| Formula | Case | Functional | Remark | Result |
|---|---|---|---|---|
| vacuum-separated Hf₀.₅Zr₀.₅O₂ (010) slab containing 2 cation planes and constructed from the non-centrosymmetric orthorhombic structure (space group Pca2_1) | c-axis polarization, plane-by-plane Hf/Zr alternation, top and bottom each with 2 × (2 F in place of one O) per 27 Å² cell | one-shot HSE06 on r2SCAN+rVV10 orbitals and geometries | not checked against measurements; it may have no barrier to the lower form; rough, as the bare film leaves this phase; only metastable | total-energy change per oxygen atom of the bare film replaced by 2 F, with uptake of HF and release of H₂O (exothermic if negative) -2.048 eV |
| substrate-free HfO₂ film 2 cation layers thick, cut parallel to the (001) plane of the tetragonal P42/nmc crystal | (a, b, c) = (3.6, 3.6, 5.2) Å for indexing, 2:1 F-for-O exchange on both faces, 2 O replaced per face per 25 Å² cell | r2SCAN on r2SCAN+rVV10 geometries | not checked against measurements; the film left that phase as it relaxed, and what it became depends on the search; the bare film was held to its symmetry | total-energy change per oxygen atom of the bare film replaced by 2 F, with uptake of HF and release of H₂O (exothermic if negative) -2.333 eV |
| a free-standing (001) film of 6 cation layers cut from polar orthorhombic (Pca21) ZrO2 | polar axis c, 1×2 cell, with 1 × (F⁻ added on the positive face and O replaced by F on the negative face) per 53 Å² cell | PBEsol on r2SCAN+rVV10 geometries | not checked against measurements; includes the effect of the field from its faces' net charge; rough, as the bare film leaves this phase | energy change relative to the clean slab per surface charge pair added, with HF uptake and H₂O release (negative if favourable) -1.980 eV |